DFT results

formula; system; functional; remark; oxygen-17 hyperfine interaction tensor eigenvalue closest to zero [MHz]; principal component of A(¹⁷O) with the second-largest magnitude [MHz]; ¹⁷O A-tensor eigenvalue of largest magnitude [MHz]; core-polarization contribution to the ¹⁷O isotropic hyperfine coupling constant [MHz]
monoclinic HfO2; V_O-W_Hf complex, charge -2, spin 1, on the O site with 3 Hf at a mean 2.08 Å, about C1 symmetry, nucleus: O with 3 Hf at 2.05 to 2.12 Å, 3.31 Å from the atom with the most spin; HSE06; the ground state is unsure; -2.63; -2.76; -7.09; 1.02